Calculated properties

The reaction O-H* + ZrCl4 → O-ZrCl3* + HCl (first ligand exchange) on hydroxylated β-Ga2O3(010), with 5.8 terminal OH and 5.8 bridging OH per nm² (1.37 nm² cell) was studied in r2SCAN+rVV10 (remark: this method missed its lab check on barriers; other bonds change too; the path ends above the lowest product, and the step's own rise may be far lower), where its effective energy barrier including the desorption step (largest climb from any state to any later state) equals 0.98 eV. The reaction N-H* + Sn(tBu)(NMe2)3 → N-Sn(tBu)(NMe2)2* + HNMe2 (first ligand exchange) on β-Si3N4(0001) with 6.0 NH2 and 6.0 NH per nm² (1.50 nm² cell) was studied in HSE06-D3(BJ)//r2SCAN+rVV10 (remark: r2SCAN+rVV10 missed its lab check on barriers; includes a rearrangement after desorption), where its overall Ea (max. rise from any state to a later state, incl. desorption) equals 1.32 eV. The etch step *RuF3 + *F → RuF4(g) (the Ru is an adatom, and takes F from the terrace) on F-covered RuAl(110) (4.0 F/nm² on the terrace) (cell area 1.00 nm²) was studied in rev-vdW-DF2//r2SCAN+rVV10 (remark: not checked against measurements; its electronic state is in doubt; r2SCAN+rVV10's magnetism here may be an artefact; the open-shell product is less sure), where its overall activation barrier including product desorption (maximum energy increase from any state to a subsequent one) equals 5.66 eV. inward diffusion of N at the Si-terminated C49-TiSi₂(021) surface (axes a < c < b, 1.2 N atoms/nm², from its most stable site on the surface to that up to 2.37 Å deep) was studied in rev-vdW-DF2 (remark: not checked against measurements; the real surface would probably be partly covered by its own adatoms), where its ZPE-uncorrected overall barrier equals 2.48 eV, its shift in activation energy due to zero-point vibrations equals -0.02 eV and its attempt frequency at 300 °C equals 5.8e+12 s⁻¹. Within HSE06-D3(BJ)//r2SCAN+rVV10, the ligand transfer F* + Al(C2H5)3 → C2H5* + AlF(C2H5)2, which hands C2H5 to a top Hf atom (originally bonded to 5 F and 1 O) on amorphous-phase HfO₂, θ(F) = 6.7 nm⁻² (cell area 1.19 nm²) (remark: r2SCAN+rVV10 missed its lab check on barriers; a higher saddle may lie on the way; a lower path may exist; a more strongly bound state lies off this path; one patch of a glass that a learned potential made; the barrier may be largely the molecule's release from another site; the surface is metastable, as it has a lower form) is found to have an overall activation barrier including product desorption (maximum energy increase from any state to a subsequent one) of 1.95 eV. Within RPBE on rescaled rev-vdW-DF2 geometries, inward diffusion of Cl at the Mo(111) surface (1.9 Cl atoms/nm², from its most stable site on the surface to that 2.15 to 4.3 Å deep) (remark: not checked against measurements; the saddle leads to a state with a displaced host atom) is found to have a ZPE-uncorrected overall barrier of 8.59 eV. inward transport of nitrogen atoms at the (101̄0)-oriented ruthenium surface (adsorbed nitrogen at 4.3 atoms per nm² (3 per cell), only the most loosely bound atom leaving the adlayer, from its most favorable surface site to its most favorable site at most 2.15 Å below the surface) was studied in r2SCAN+rVV10 on rescaled rev-vdW-DF2 geometries (remark: not checked against measurements), where its ZPE-uncorrected overall barrier equals 1.61 eV. The reaction O-H* + O-Zr(C5H5)(NMe2)2* → (O)2Zr(C5H5)(NMe2)* + HNMe2 (later ligand exchange; following O-H* + ZrCp(NMe2)3 → O-Zr(C5H5)(NMe2)2* + HNMe2; the grafted Zr is bonded to two O of the surface) on amorphous InGaZnO₄ with 6.9 OH groups per square nanometer (surface supercell of 1.16 nm²) was studied in r2SCAN+rVV10 (remark: this method missed its lab check on barriers; a higher saddle may lie on the way; may be largely strain; one patch of a glass that a learned potential made; the path ends above the lowest product, and the step's own rise may be far lower), where its effective energy barrier including the desorption step (largest climb from any state to any later state) equals 1.56 eV. Within r2SCAN+rVV10, the ligand transfer F* + AlF(CH3)2 → CH3* + AlF2(CH3), which hands CH3 to a top Zn atom (originally bonded to 4 F and 1 O) on (101̄0) surface of fluorinated wurtzite-type ZnO, 11.9 F atoms/nm² (cell area 1.34 nm²) (remark: this method missed its lab check on barriers; a higher saddle may lie on the way; a more strongly bound state lies off this path; the surface is metastable, as it has a lower form) is found to have an overall activation barrier including product desorption (maximum energy increase from any state to a subsequent one) of 1.91 eV. The ligand transfer F* + SiCl3(CH3) → Cl* + SiFCl2(CH3), which hands Cl to a top Ga atom (originally bonded to 5 F) on GaF3(01-12) at its fivefold site (2.01 nm² cell) was studied in r2SCAN+rVV10 (remark: this method missed its lab check on barriers; a more strongly bound state lies off this path; the ligand ends on another atom), where its overall activation barrier including product desorption (maximum energy increase from any state to a subsequent one) equals 0.74 eV. Within rev-vdW-DF2//r2SCAN+rVV10, the etch step (*N)(*O)2Si(NH2) + HF(g) + HF(g) → (*N)(*O)SiF(NH2) + *OH + HF(g) (HF breaking the Si-O back bond, with a second HF as the proton's relay) on amorphous Si2N2O with 1.7 NH2, 3.4 OH and 3.4 NH per nm² (at the Si that starts bonded to O at 1.63, O at 1.64, N at 1.71 and N at 1.72 Å, whose 1.63 Å bond breaks, 1.18 nm² cell) (remark: r2SCAN+rVV10 missed its lab check on barriers; a better way to the gas may need less; a higher saddle may lie on the way; its edge-sharing tetrahedra may be unusually reactive; one patch of a glass that a learned potential made; one site of one small amorphous model; the surface is metastable, as it has a lower form) is found to have an overall Ea (max. rise from any state to a later one, incl. desorption) of 1.37 eV. Within BEEF-vdW on rescaled rev-vdW-DF2 geometries, F migration (inward) at ZrSi₂(021) (Si termination) (c < a < b setting, F overlayer of 9.8 nm⁻² (6/cell), least-bound adatom moving from its lowest-energy surface site to its lowest-energy site at depth ≤ 2.58 Å, the rest remaining on the surface) (remark: not checked against measurements; a whole plane shifted sideways, so it may depend on the slab's size; the saddle leads to a state with another adatom moved) is found to have a ZPE-uncorrected overall barrier of 4.11 eV. Within RPBE on rescaled rev-vdW-DF2 geometries, inward diffusion of S at the Al-terminated Al3Ti(110) surface (1.4 S atoms/nm², from its most stable site on the surface to that 2.15 to 5 Å deep) (remark: not checked against measurements; the saddle leads to a state with a displaced host atom) is found to have a ZPE-uncorrected overall barrier of 4.81 eV. Within HSE06-D3(BJ)//r2SCAN+rVV10 with a CCSD(T) cluster correction, the reaction O-Al(iBu)2* → O-AlH(iBu)* + Me2C=CH2 (β-hydride elimination; following O-H* + Al(iBu)3 → O-Al(iBu)2* + isobutane; the grafted Al is bonded to one O and one OH of the surface) on OH-terminated α-cristobalite SiO₂(101) with 4.9 OH nm⁻² as single silanols (simulation cell of area 1.63 nm²) (remark: not checked against measurements; a higher saddle may lie on the way; the path ends above the lowest product, and the step's own rise may be far lower) is found to have an overall Ea (max. rise from any state to a later state, incl. desorption) of 2.02 eV. The ligand transfer F* + BCl3 → Cl* + BFCl2, which hands Cl to a top Hf atom (originally bonded to 6 F) on HfF₄ (100) (cell area 1.52 nm²) was studied in RPBE//r2SCAN+rVV10 (remark: r2SCAN+rVV10 missed its lab check on barriers; a more strongly bound state lies off this path), where its overall activation barrier including product desorption (maximum energy increase from any state to a subsequent one) equals 0.68 eV. The ligand transfer F* + HCl → Cl* + HF, which hands Cl to a top Sc atom (originally bonded to 5 F) on ScF₃(100) (5-fold-coordinated site) (cell area 1.62 nm²) was studied in ωB97M-V//r2SCAN+rVV10 (remark: r2SCAN+rVV10 missed its lab check on barriers; a barrierless path may exist; a higher saddle may lie on the way; a lower path may exist; a more strongly bound state lies off this path; the saddle covers only a later part of the step; the saddle may be that of another motion), where its overall activation barrier including product desorption (maximum energy increase from any state to a subsequent one) equals 0.88 eV. outward migration of nitrogen at Nb(110) (1.6 N atoms/nm², from the most stable subsurface site within 2.15 Å of the surface to the most stable surface site) was studied in RPBE on rescaled rev-vdW-DF2 geometries (remark: the same calculation in rev-vdW-DF2 missed its lab check), where its ZPE-uncorrected overall barrier equals 0.73 eV. inward migration of H at the (100) surface of ferromagnetic Ni (hydrogen coverage 1.8 nm⁻², from the most favorable site on the surface to the most favorable one at most 2.15 Å beneath it) was studied in BEEF-vdW on rescaled rev-vdW-DF2 geometries (remark: the same calculation in rev-vdW-DF2 missed its lab check), where its ZPE-uncorrected overall barrier equals 0.97 eV. inward transport of fluorine atoms at the (100)-oriented tungsten surface (fluorine coverage 1.2 nm⁻², from the most favorable site on the surface to the most favorable one at most 2.15 Å beneath it) was studied in RPBE on rescaled rev-vdW-DF2 geometries (remark: not checked against measurements), where its ZPE-uncorrected overall barrier equals 7.14 eV. outward diffusion of N at the Si/Ti-terminated Ti5Si3(0001) surface (the most weakly bound atom of an adsorbed layer of 4.2 N atoms/nm² (2 per cell), with the others left on the surface, from its most stable site up to 2.15 Å deep to that on the surface) was studied in rev-vdW-DF2 (remark: not checked against measurements; a whole plane shifted sideways, so it may depend on the slab's size; a lower route may have been missed), where its ZPE-uncorrected overall barrier equals 3.03 eV. Within HSE06-D3(BJ)//r2SCAN+rVV10, the ligand transfer F* + SnCl4 → Cl* + SnFCl3, which hands Cl to a top Al atom (originally bonded to 3 O and 3 F) on surface-fluorinated α-Al₂O₃(0001), 15.3 F nm⁻² (cell area 1.37 nm²) (remark: r2SCAN+rVV10 missed its lab check on barriers; a lower path may exist; a surface atom is also pulled from its site; the product has a lower form) is found to have an overall activation barrier including product desorption (maximum energy increase from any state to a subsequent one) of 3.64 eV. outward hopping of S at the Si termination of IrSi(011) (b < a < c setting, S coverage 1.3 nm⁻², lowest-energy site ≤ 2.15 Å deep → lowest-energy surface site) was studied in BEEF-vdW on rescaled rev-vdW-DF2 geometries (remark: not checked against measurements; metastable, as a structure with a displaced host atom lies over 1 eV lower; a whole plane shifted sideways, so it may depend on the slab's size; a lower route may have been missed; the saddle leads to a state with a displaced host atom), where its ZPE-uncorrected overall barrier equals 0.40 eV.